DFT-r2SCAN predicts that ThFeSi (space group I41md) has a spin polarisation of the current along its most favourable direction of 57 %, a largest altermagnetic band splitting of 0.63 eV, an average altermagnetic (AM) splitting of opposite-spin bands of 0.117 eV and an energy gain of the most stable altermagnetic configuration over the lowest non-altermagnetic one of 46.6 meV per magnetic atom.

DFT-r2SCAN gives SrMn2Co2Ga2Ge2 (space group P4mm, no. 99) a spin polarisation of the current along its most favourable direction of 5 %, a largest altermagnetic band splitting of 0.93 eV, an average altermagnetic (AM) splitting of opposite-spin bands of 0.160 eV and an energy gain of the most stable altermagnetic configuration over the lowest non-altermagnetic one of 3.3 meV per magnetic atom.

DFT-r2SCAN gives vanadium oxyhydroxide (VO(OH)) (space group Pna21, no. 33) (remark: not an altermagnet) a spin polarisation of the current along its most favourable direction of 0.00 %, a largest altermagnetic band splitting of 0.00 eV and an average altermagnetic (AM) splitting of opposite-spin bands of 0.000 eV.

r²SCAN+U gives GaV2O5 (space group P-1, no. 2) (remark: not an altermagnet) a spin polarisation of the current along its most favourable direction of 0.00 %, a largest altermagnetic band splitting of 0.00 eV and an average altermagnetic (AM) splitting of opposite-spin bands of 0.000 eV.

r²SCAN+rVV10 gives Cm4CN (space group P4122, no. 91) (remark: not an altermagnet) a spin polarisation of the current along its most favourable direction of 0.00 %.

DFT-r2SCAN gives BaMnO2 (space group C2/c, no. 15) (remark: not an altermagnet) a spin polarisation of the current along its most favourable direction of 0.00 %, a largest altermagnetic band splitting of 0.00 eV and an average altermagnetic (AM) splitting of opposite-spin bands of 0.000 eV.

r²SCAN+U predicts that fingerite (Cu11V6O26) (remark: not an altermagnet) has a spin polarisation of the current along its most favourable direction of 0.00 %, a largest altermagnetic band splitting of 0.00 eV and an average altermagnetic (AM) splitting of opposite-spin bands of 0.000 eV.

r²SCAN+U predicts that Co2Ti3V(PO4)6 (space group R3) (remark: not an altermagnet) has a spin polarisation of the current along its most favourable direction of 0.00 %, a largest altermagnetic band splitting of 0.00 eV and an average altermagnetic (AM) splitting of opposite-spin bands of 0.000 eV.

DFT-r2SCAN gives NaCrP2S6 (space group P21/c, no. 14) a spin polarisation of the current along its most favourable direction of 0.00 %, a largest altermagnetic band splitting of 0.00 eV, an average altermagnetic (AM) splitting of opposite-spin bands of 0.000 eV and an energy gain of the most stable altermagnetic configuration over the lowest non-altermagnetic one of -32.0 meV per magnetic atom.

r²SCAN+U gives Ti2IrO6 (space group P21/c, no. 14) (remark: not an altermagnet, but too close in energy to one to be ranked) a spin polarisation of the current along its most favourable direction of 0.00 %, a largest altermagnetic band splitting of 0.00 eV and an average altermagnetic (AM) splitting of opposite-spin bands of 0.000 eV.

r²SCAN+U predicts that Ti15VO24 (space group P1) (remark: not an altermagnet) has a spin polarisation of the current along its most favourable direction of 0.00 %, a largest altermagnetic band splitting of 0.00 eV and an average altermagnetic (AM) splitting of opposite-spin bands of 0.000 eV.

DFT-r2SCAN predicts that β-manganese selenide (remark: not an altermagnet) has a spin polarisation of the current along its most favourable direction of 0.00 %, a largest altermagnetic band splitting of 0.00 eV and an average altermagnetic (AM) splitting of opposite-spin bands of 0.000 eV.

r²SCAN+U gives Fe2O(AsO4) (space group P21/c) a spin polarisation of the current along its most favourable direction of 0.00 %, a largest altermagnetic band splitting of 0.00 eV, an average altermagnetic (AM) splitting of opposite-spin bands of 0.000 eV and an energy gain of the most stable altermagnetic configuration over the lowest non-altermagnetic one of -11.0 meV per magnetic atom.

r²SCAN+U predicts that NiTeO4 (space group P21212, no. 18) has a spin polarisation of the current along its most favourable direction of 0.00 %, a largest altermagnetic band splitting of 0.00 eV, an average altermagnetic (AM) splitting of opposite-spin bands of 0.000 eV and an energy gain of the most stable altermagnetic configuration over the lowest non-altermagnetic one of -3.8 meV per magnetic atom.

DFT-r2SCAN gives BaIrO4 (space group P-1) (remark: not an altermagnet) a spin polarisation of the current along its most favourable direction of 0.00 %, a largest altermagnetic band splitting of 0.00 eV and an average altermagnetic (AM) splitting of opposite-spin bands of 0.000 eV.

r²SCAN+U gives LuVO3 (space group Pnma) (remark: not an altermagnet) a spin polarisation of the current along its most favourable direction of 0.00 %, a largest altermagnetic band splitting of 0.00 eV and an average altermagnetic (AM) splitting of opposite-spin bands of 0.000 eV.

DFT-r2SCAN gives YbPaO3 (space group Pnma, no. 62) (remark: not an altermagnet, but too close in energy to one to be ranked) a spin polarisation of the current along its most favourable direction of 0.00 %, a largest altermagnetic band splitting of 0.00 eV and an average altermagnetic (AM) splitting of opposite-spin bands of 0.000 eV.

r²SCAN+U gives Fe11O16 (space group P2/m, no. 10) (remark: not an altermagnet) a spin polarisation of the current along its most favourable direction of 0.00 %, a largest altermagnetic band splitting of 0.00 eV and an average altermagnetic (AM) splitting of opposite-spin bands of 0.000 eV.

DFT-r2SCAN gives Cu2SiO4 (space group I41/a, no. 88) a spin polarisation of the current along its most favourable direction of 0.00 %, a largest altermagnetic band splitting of 0.00 eV, an average altermagnetic (AM) splitting of opposite-spin bands of 0.000 eV and an energy gain of the most stable altermagnetic configuration over the lowest non-altermagnetic one of -4.1 meV per magnetic atom.

DFT-r2SCAN gives MgMn2SbN (space group P4/mmm) (remark: not an altermagnet) a spin polarisation of the current along its most favourable direction of 0.00 %, a largest altermagnetic band splitting of 0.00 eV and an average altermagnetic (AM) splitting of opposite-spin bands of 0.000 eV.

r²SCAN+U predicts that A-type cerium(III) oxide (remark: not an altermagnet) has a spin polarisation of the current along its most favourable direction of 0.00 %, a largest altermagnetic band splitting of 0.00 eV and an average altermagnetic (AM) splitting of opposite-spin bands of 0.000 eV.

DFT-r2SCAN gives Fe2GeAs (space group P-6m2, no. 187) (remark: not an altermagnet) a spin polarisation of the current along its most favourable direction of 0.00 %, a largest altermagnetic band splitting of 0.00 eV and an average altermagnetic (AM) splitting of opposite-spin bands of 0.000 eV.

DFT-r2SCAN predicts that Fe3Al2 (space group I41/amd, no. 141) has a spin polarisation of the current along its most favourable direction of 16 %, a largest altermagnetic band splitting of 0.55 eV, an average altermagnetic (AM) splitting of opposite-spin bands of 0.062 eV and an energy gain of the most stable altermagnetic configuration over the lowest non-altermagnetic one of 0.6 meV per magnetic atom.

r²SCAN+U gives V3O4 (space group P2/c, no. 13) (remark: not an altermagnet) a spin polarisation of the current along its most favourable direction of 0.00 %, a largest altermagnetic band splitting of 0.00 eV and an average altermagnetic (AM) splitting of opposite-spin bands of 0.000 eV.